[r2SCAN meta-GGA] La2AgSe (Cmcm), (111) surface: WF = 2.8 eV